Computed values

free-standing (011) slab of polar orthorhombic (Pca21) Hf0.5Zr0.5O2 with 8 cation layers, polar axis c, Hf and Zr in alternate planes, at -3% biaxial strain, with 1 × (OH⁻ added on the positive face and H⁺ added on the negative face) per 35 Å² cell
functional: r2SCAN+rVV10
remark: not checked against measurements
surface formation energy (mean of both faces, relative to the equally strained crystal and free H2O at 0 K): 1.37 J/m^2
energy relative to the bulk monoclinic (P21/c) phase without strain and free H2O at 0 K: 491.1 meV per cation
excess energy of the equally strained parent bulk over the zero-strain bulk monoclinic polymorph (P21/c): 115.3 meV per cation

a free-standing (111) film of 5 cation layers cut from monoclinic (P21/c) ZrO2, with 6 H2O taken up on each face per 49 Å² cell
functional: PBEsol on r2SCAN+rVV10 geometries
remark: the same calculation in r2SCAN+rVV10 missed its lab check
surface formation energy (mean of both faces, relative to the crystal and free H2O at 0 K): -0.74 J/m^2
E_ads per H2O on the clean slab (negative if exothermic): -1.040 eV

free-standing (-111) slab of monoclinic (P21/c) HfO2 with 3 cation layers, F substituted for O at 2 F per O, 4 O replaced per 44 Å² on each face
functional: LDA on r2SCAN+rVV10 geometries
remark: not checked against measurements
surface formation energy (mean of both faces, relative to the crystal and free HF and H2O at 0 K): -1.15 J/m^2
ΔE vs. bulk m-phase (P21/c) and free HF and H2O at 0 K: -521.8 meV per cation
reaction energy ΔEr of the pristine film with HF, releasing H2O, per O replaced by 2 F (negative if favourable): -1.733 eV
vacuum-level difference ΔE_vac between the two sides (absolute value): 0.00 eV

NbSi2 [P6422], (10-10) surface, outer planes as cut: Nb/Si2/Si/Nb2 at depths of 0.0/0.7/1.3/2.1 Å
functional: rev-vdW-DF2
remark: not checked against measurements
surface formation energy (at mid-range chemical potentials): 2.66 J/m^2
surface formation energy (Si-poor limit): 2.57 J/m^2
surface formation energy (Si-rich limit): 2.76 J/m^2

Ru [P63/mmc], (10-11) surface, unreconstructed, terrace ending in a close pair of planes
functional: r2SCAN+rVV10 on rescaled PBEsol geometries
remark: not checked against measurements
surface formation energy: 3.51 J/m^2

Ni2Al3 [P-3m1, trigonal], (0001) surface, outer planes as cut: Al/Al/Ni/Al at depths of 0.0/1.4/2.5/3.2 Å, axes: 4.0 × 4.0 × 4.9 Å
functional: optB88-vdW//rev-vdW-DF2
remark: not checked against measurements
surface formation energy (at mid-range chemical potentials): 2.20 J/m^2

free-standing brookite TiO2(001) slab with 6 cation layers, indexed with a = 9.2 Å, b = 5.4 Å, c = 5.1 Å, coverage of 7 H2O per 50 Å² on each surface
functional: r2SCAN+rVV10
remark: this method missed its lab check
surface formation energy (mean of both faces, relative to the crystal and free H2O at 0 K): -0.97 J/m^2
E_ads per H2O on the clean slab (negative if exothermic): -1.057 eV

platinum silicide (PtSi) [Pnma, orthorhombic], (001) surface, outer planes as cut: Pt/Pt/Si/Si at depths of 0.0/0.7/1.3/2.3 Å, axes: 5.7 × 3.6 × 6.0 Å
functional: r2SCAN+rVV10//rev-vdW-DF2
remark: not checked against measurements
surface formation energy (at mid-range chemical potentials): 2.23 J/m^2

hafnium monosilicide (HfSi) [Pnma, orthorhombic], (001) surface, outer planes as cut: Si/Hf/Hf/Si at depths of 0.0/0.1/1.4/1.5 Å, axes: 6.9 × 3.8 × 5.2 Å
functional: RPBE//rev-vdW-DF2
remark: not checked against measurements
surface formation energy: 2.13 J/m^2

Rh2Si [Pnma, orthorhombic], (111) surface, outer planes as cut: Rh/Rh/Si/Si at depths of 0.0/0.2/0.8/1.0 Å, axes: 5.5 × 3.9 × 7.4 Å
functional: rev-vdW-DF2
remark: not checked against measurements
surface formation energy (at mid-range chemical potentials): 2.33 J/m^2
surface formation energy (Si-poor limit): 2.40 J/m^2
surface formation energy (Si-rich limit): 2.26 J/m^2

niobium trialuminide (NbAl3) [I4/mmm, tetragonal], (101) surface, outer planes as cut: Al/Al/Al/Nb at depths of 0.0/0.9/1.8/2.6 Å, axes: 3.8 × 3.8 × 8.6 Å
functional: RPBE//rev-vdW-DF2
remark: not checked against measurements
surface formation energy (at mid-range chemical potentials): 1.72 J/m^2

a free-standing (010) film of 10 cation layers cut from β (C2/m) Ga2O3, indexed on a 12.2 × 3.0 × 5.8 Å cell, with 3 HF taken up on each face per 69 Å² cell
functional: r2SCAN on r2SCAN+rVV10 geometries
remark: not checked against measurements
surface formation energy (mean of both faces, relative to the crystal and free HF at 0 K): 0.19 J/m^2
energy relative to the bulk β (C2/m) phase and free HF at 0 K: 40.5 meV per cation
E_ads per HF on the clean slab (negative if exothermic): -1.928 eV